Computed values

Crystal & Functional & Remark & Energy of adsorbed O [eV] \\
\hline
Pt overlayer on Ir/Au(111) (+1.7% applied strain, 70 °C, 100 Pa) & RPBE & counted from water less hydrogen & 1.09 \\